Calculations on the etch step (*C)3Si(OH) + HCl(g) → (*C)3SiCl + H2O(g) (HCl replacing OH) on 4H-SiC(0001), with one OH on each top Si atom (0.98 nm² cell) with HSE06-D3(BJ)//r²SCAN+rVV10 with a ωB97M-V cluster correction (remark: not checked against measurements; on the hexagonally stacked one of this polytype's two terraces) yield an adsorption energy before reaction (negative if bound) of -0.27 eV, a reaction energy (from the separated reactants to the separated products) of 0.38 eV, a reaction energy (from the separated reactants to the adsorbed products, before desorption) of -0.06 eV and a desorption energy of the gaseous product of 0.44 eV.
With harmonic transition-state theory on optB88-vdW//rev-vdW-DF2, we obtain for the bond scission of adsorbed CH3CH2I that gives CH2CH2I* and H* on tungsten (110) (remark: the same calculation in rev-vdW-DF2 missed its lab check on barriers; further bonds break past the saddle) a log10 of the forward rate constant in s⁻¹ (200 °C) of 11.7, a log10 of the forward rate constant in s⁻¹ (300 °C) of 11.8, a log10 of the forward rate constant in s⁻¹ (400 °C) of 11.8, a log10 of the backward rate constant in s⁻¹ (300 °C, per site at unit coverages) of 8.0 and a log10 of the reaction probability per collision from the gas (300 °C) of 0.0.
Calculations on Er-substituted AlN in the zinc blende structure, with an Er cation site fraction of 25% (relaxed lattice parameters and positions (zero stress), one Al36Er12N48 SQS, no configurational averaging) with r²SCAN+rVV10 yield a volume per cation site of 23.83 Å³.
With r²SCAN+rVV10, we obtain for rs-GaN with 4.17 cation% B (relaxed lattice parameters and positions (zero stress), one Ga46B2N48 SQS, no configurational averaging) a volume per cation site of 18.81 Å³.
With r²SCAN+rVV10, we obtain for one Br atom on free-standing monolayer h-BN with a four-atom hole (one N and its three neighbours) whose 6 rim atoms are replaced by O (transition-state structure for through-plane transport) a harmonic wavenumber of the guest with the sheet held still (highest mode) of 175 cm-1 and a harmonic wavenumber of the guest with the sheet held still (2nd highest mode) of 161 cm-1.
Calculations on the reaction MoO2(CH3)Br* + H* → MoO2Br* + CH4* on Mo(321) with rev-vdW-DF2 (remark: this method puts whole depositions too far uphill) yield a reaction energy (each species adsorbed separately) of 0.18 eV.
Calculations on an inhibitor layer of 3-hexyne (bound by hexyne + H* → C6H11*) on a-TiO2 with an OH site density of 4.1 sites/nm² (1.46 nm² periodic slab model) with rev-vdW-DF2//r²SCAN+rVV10 (remark: r2SCAN+rVV10 missed its lab check on layers' densities and losses; one patch of a glass that a learned potential made; sensitive to the site) yield a saturation coverage (until sites run out or further molecules gain over 0.7 eV less than the first) of 2.7 molecules per nm².
Calculations on cerium-doped tetragonal-phase HfO2 (P42/nmc), doping level 6.25% of cation sites (-1% biaxial strain relative to the polar phase's (001) plane, lowest-energy orientation for this phase, one Hf30Ce2O64 SQS cell) with r²SCAN+rVV10 yield an effective coordination number of Ce of 7.6, a mean bond length of Ce of 2.284 Å, an effective coordination number of Hf of 6.7, a mean bond length of Hf of 2.136 Å, an effective coordination number of O of 3.3 and a mean bond length of O of 2.145 Å.
Calculations on the CF2CO* fragmentation step giving CF2* + CO* on an Ir(211) slab with rev-vdW-DF2 (remark: not checked against measurements) yield a reaction energy (each species adsorbed separately) of -1.67 eV.
Calculations on the cleavage of the Si–O bond of Si(OH)2F-OH by HF in the presence of H3O⁺ in water (extra explicit H2O: 3, etchant: 1 mol/L, preassociated, mechanism: associative) with B3LYP-D4/C-PCM (remark: this method missed its lab check) yield a Gibbs energy rise at 25 °C (between the two points that set ωB97M-V's barrier) of 46.4 kJ/mol.
With DD-PBE0, we obtain for one N atom replacing one O atom in a-InGaZnO4 (E_F at the CB minimum, chemical potentials set to half the N2 and O2 energies, oxygen site previously 1.82 Å from Ga, 2.01 Å from Zn and 2.11 Å from In) (remark: a learned potential made the glass; not checked against measurements, and a related check on crystals missed; a single hole may be bound too weakly; one site in one model) a formation energy (charge 0) of 4.69 eV.
With RPBE on r²SCAN geometries, we obtain for W vacancy in amorphous WN (site average) (remark: not checked against measurements; a learned potential made the glass; sites were chosen for an easy hop of the host's atom) a formation energy (against bulk W) of 0.84 eV.
With ωB97M-V//ωB97X-D3(BJ), we obtain for gaseous SeH(NHMe) (name: hydrido(methylamido)selenium) a change in the cation's energy on relaxing from the neutral's geometry of -1.07 eV.
With PBE0-D3(BJ), we obtain for gaseous GeEt3 a Ge-C distance (centre to ligand) of 1.975 Å, an intrinsic atomic orbital charge on the central Ge of 0.65 e and a Bader charge on the central Ge of 1.08 e.
With r²SCAN ΔSCF on r²SCAN+rVV10 geometries, we obtain for a C atom (bonded to 3 H and Al; one of 2 alike) of intact adsorbed AlHMe2 on Si(100)-(2×1), with one OH and one H on each dimer, and every OH on the same side of the row (coverage 0.85 per nm²) (remark: its lab check passed, but had no case like this) a core-level C 1s binding energy (from the vacuum level of the adsorbate-free surface, calibrated to one measured line) of 287.32 eV.
With r²SCAN on r²SCAN+rVV10 geometries, we obtain for a free-standing (111) film of 5 cation layers cut from monoclinic (P21/c) HfO2 (with 1 × (O replaced by 2 Cl) on each face per 49 Å² cell) (remark: not checked against measurements) a surface energy (mean of both faces, relative to the crystal and free HCl and H2O at 0 K) of 0.99 J/m2, an energy relative to the bulk monoclinic (P21/c) phase and free HCl and H2O at 0 K of 299.7 meV per cation, an energy change from the bare film (per O replaced by 2 Cl, taking up HCl and giving off H2O, negative if favorable) of -1.513 eV and a magnitude of the difference between its faces' vacuum levels of 0.00 eV.
With r²SCAN+rVV10//rev-vdW-DF2, we obtain for the reaction PF* → F* + P* on Al/Ni-terminated NiAl(110) (remark: the same calculation in rev-vdW-DF2 missed its lab check; the saddle is mainly another motion than the bond's breaking) an activation barrier from the adsorbed reactant of 0.65 eV.
Calculations on the gas-phase reaction Sb(NMe2)3 → SbH(NMe2)2 + MeN=CH2 with transition-state theory on CCSD(T)//PBE0-D3(BJ) (remark: not checked against measurements) yield a log10 of the high-pressure rate constant in s⁻¹ (200 °C) of -13.0, a log10 of the high-pressure rate constant in s⁻¹ (300 °C) of -8.3 and a log10 of the high-pressure rate constant in s⁻¹ (400 °C) of -5.1.
Calculations on an O atom (bonded to 3 In and 1 Zn; 2.71 Å from the defect) at an O vacancy holding one H (charge +1; as H on metal; the missing O was bonded to 3 In and 1 Zn; nearest metals In at 2.0 Å, In at 2.3 Å, In at 2.5 Å, Zn at 2.6 Å and Zn at 2.6 Å) in a-InZnO (In:Zn = 1:1) with r²SCAN (remark: not checked against measurements; a learned potential made the glass; without the cell's charged background, about 0.2 eV higher per unit of positive charge; with the core hole its sign may differ) yield an initial-state O 1s binding-energy shift (relative to its element's mean in the defect-free film) of 0.35 eV and an initial-state O 1s binding-energy shift (relative to the same atom without the defect) of -0.24 eV.
Calculations on the aqueous reaction HF + GeF3(SnH3) → GeF4 + SnH4 (undissociated molecules at 1 mol/L in pure water, no explicit solvent) with ωB97M-V/C-PCM//B3LYP-D4 (remark: checked against only a few measurements) yield a Gibbs energy of reaction at 25 °C of 40.8 kJ/mol.
Calculations on an isolated pair of neutral Sn atoms (lowest electronic state found) with scalar-relativistic r²SCAN yield an energy of the next electron configuration found above the lowest (0.9 Å apart) of 0.32 eV, an energy of the next electron configuration found above the lowest (2 Å apart) of 0.21 eV, an energy of the next electron configuration found above the lowest (2.2 Å apart) of 0.40 eV and an energy of the next electron configuration found above the lowest (2.4 Å apart) of 0.28 eV.
With harmonic transition-state theory on r²SCAN+rVV10//rev-vdW-DF2, we obtain for Al(CH3CH(CH2)CH3)F2* → AlF2* + CH3CH(CH2)CH3* on IrAl(110) (mixed Al/Ir termination) (remark: the same calculation in rev-vdW-DF2 missed its lab check on barriers; an earlier saddle may be higher; no saddle was found on the path) a log10 of the forward rate constant in s⁻¹ (200 °C) of 11.7, a log10 of the forward rate constant in s⁻¹ (300 °C) of 12.0, a log10 of the forward rate constant in s⁻¹ (400 °C) of 12.3, a log10 of the backward rate constant in s⁻¹ (300 °C, per site at unit coverages) of 9.2 and a log10 of the reaction probability per collision from the gas (300 °C) of 0.0.
Calculations on the reaction [CH3O3S]* + HfCl4 → Cl* + [CH3O3S]HfCl3 at a full inhibitor layer of methanesulfonic acid (bound by MeSO3H + OH* → CH3SO3* + H2O; 3.4 per nm²), less one molecule per cell, on amorphous SiO2 with 4.1 OH per nm² (1.45 nm² cell) with ωB97M-V//r²SCAN+rVV10 (remark: not checked against measurements; an unconfirmed saddle; one patch of a glass that a learned potential made; the slab has a lower form) yield a transition-state energy (relative to the separated reactants) of -0.42 eV and an activation barrier (from the adsorbed state) of 0.99 eV.
With r²SCAN+rVV10 on rev-vdW-DF2 geometries, we obtain for an ordered monolayer of the thiol C6H6S (R-SH → RS* + ½ H2, R = phenyl) on clean Ag(111) (grafting density 3.47 molecules/nm², 1 per simulation cell) (remark: not checked against measurements) a work function of the uncoated surface of 4.56 eV.